Calculated properties

compound	space group	theory	formation energy [eV/atom]
TaMnIrAl	#216	DFT (r2SCAN)	-0.61